Simulation summary

O solute occupying an interstitial site at a Σ75 (3 -4 0)/(2 -11 10) asymmetric boundary in bcc W, θ = 52.2°, site ranked 15 of 117 by stability with a machine-learned interatomic potential (1 = most stable), 0.66 solute atoms/nm² | RPBE (remark: not checked against measurements) | segregation energy, E_seg = E(segregated) − E(most stable site in bulk W): -2.43 eV